First-principles data

free-standing ZrO₂ slab (parent phase: monoclinic P21/c, orientation: (1̄11), cation layers: 5), 1 O replaced by 2 Cl apiece on each surface per 44 Å² cell; one-shot HSE06 on r2SCAN+rVV10 orbitals and geometries (remark: not checked against measurements; the k-mesh can miss a band edge); mean IE of the two faces 8.28 eV; Eea averaged over the two sides 3.42 eV; calculated band-gap energy (counting any surface states) 4.9 eV
a free-standing (-111) film of 5 cation layers cut from monoclinic (P21/c) Hf0.5Zr0.5O2, Hf and Zr in alternate planes, with 3 H2O taken up on each face per 44 Å² cell; one-shot HSE06 on r2SCAN+rVV10 orbitals and geometries (remark: this method missed its lab check; sensitive to the arrangement of H; the k-mesh can miss a band edge); E_vac − E_VBM(bulk) averaged over both surfaces 6.88 eV
unsupported 6-cation-layer (001) slab cleaved from ferroelectric o-HfO₂ (Pca21), c as polar axis, positive polar surface decorated with Cl⁻ and negative one with H⁺, areal density 1 per 26 Å² each; r2SCAN+rVV10 (remark: not checked against measurements; sensitive to the arrangement of H; the k-mesh can miss a band edge); ionization energy I at the face with positive polarization charge 6.80 eV; ionization potential of the negatively polarized surface 6.40 eV; depth of the conduction band minimum below the vacuum level of the positive polar face 3.08 eV; electron affinity χ of the negatively poled surface 2.68 eV; calculated band-gap energy (counting any surface states) 3.7 eV